First-principles data

## Rh2ZrSi [Cmcm]
r2SCAN results
states at the Fermi level: 0.52 per eV per atom

## C10H14F6N2O4V2 [P-1]
r2SCAN+rVV10 shifted to the HSE06 gap results
theoretical onset above band gap: 0.02 eV
onset of direct absorption at 10 per μm: 5.38 eV
direct absorption at 589 nm: 0.00 per μm
efficiency of an ideal solar cell 0.5 μm thick by direct absorption: 5.9 %